Simulation summary

With ωB97M(2) with measured sublimation enthalpies, we obtain for the overall reaction Mo(CH2CHCH2)4(g) + 12 H2O2(g) → Mo(s) + 12 CO2(g) + 22 H2(g) (remark: the same calculation in ωB97M-V missed its lab check) a ΔH(298 K) of reaction of -35.26 eV.